First-principles data

KNa2O4P (I-42m); DFT (PBEsol); heat of formation: -2.26 eV per atom
LiMg2NTe (P4/mmm); PET-OMAD-S (machine-learned potential) (remark: without LO-TO splitting); top zone-centre optical mode: 520 cm⁻¹